{"compound": "BrCl3Cs2Rb2", "space_group": "#99", "method": "B3LYP", "calculated lowest direct bandgap [eV]": 6.162}
{"compound": "Mo2SSe3", "space_group": "#31", "method": "optB88-vdW", "calculated lowest direct bandgap [eV]": 1.250}